Computed values

Q: What does DFT-r2SCAN give for the Ru-O complex (substitutional Ru and off-center substitutional O on two Ir sites) in Ir (space group No. 225) (108-site supercell, pair separation 1.97 Å, lattice-site separation 2.72 Å, 2 common host neighbors, O coordinated by 2 Ir)?
A: The closest O-Ir contact is 2.00 Å and the offset Δr(O) from the lattice site is 1.10 Å.